An O atom (bonded to 1 Ga and 3 Zn at 1.91 to 2.03 Å) in a-InGaZnO4 cooled at a rate of 3 × 10¹² K/s (defect-free, quenched sample 8) was studied in r2SCAN (remark: such values missed their lab check; a learned potential made the glass), where its C_Q(¹⁷O) equals 2.08 MHz and its η_Q equals 0.60.